FeNiSSe [No. 25] (-1% biaxial strain in the (001) plane) was studied in LDA, where its density of states within about 0.4 eV of the Fermi level equals 0.730 states/eV per atom and its largest spin moment on one atom equals 2.220 μB. Within PBE, fcc cobalt (no spin) is found to have a density of states within about 0.4 eV of the Fermi level of 2.122 states/eV per atom. TaNb3O8 [P2/m] was studied in r2SCAN+D3(BJ)-ATM, where its density of states within about 0.4 eV of the Fermi level equals 0.405 states/eV per atom. Within GFN1-xTB (tight binding), TaSi₅Ge₆ [No. 5] is found to have a density of states within about 0.4 eV of the Fermi level of 0.611 states/eV per atom, a shear modulus (Hill average) of 23.36 GPa, a Young's modulus (Hill average) of 63.63 GPa, a Poisson's ratio (Hill average) of 0.362, a longitudinal speed of sound in a polycrystal of 4.869 km/s and a transverse speed of sound in a polycrystal of 2.264 km/s.